Calculated properties

With r²SCAN, we obtain for In4GeSb2Te (I-42m) a density ρ of 5.51 g/cm³, a decomposition energy ΔEd (compound minus competing phases) of -1 meV/atom and a cohesion energy of 2.85 eV atom⁻¹.
With r2SCAN+rVV10, we obtain for the (10-14) surface of MgCdO2 (R-3m) a specific surface energy of 1.0 J m-2.